Computed values

compound & symmetry & functional & remark & bulk over shear modulus & longitudinal sound speed [km/s] & transverse sound speed [km/s] & mean sound speed [km/s] & Debye temperature [K] & minimum lattice thermal conductivity [W/(m K)] \\
\hline
ordered HfSe0.5S1.5 & P-3m1 & r2SCAN+rVV10 & - & 1.42 & 3.37 & 2.03 & 2.25 & 235 & 0.51 \\
Pd4PtAg & Fddd & r²SCAN & metallic, and in good metals electrons carry most of the heat & 3.11 & 4.43 & 2.10 & 2.36 & 283 & 0.78 \\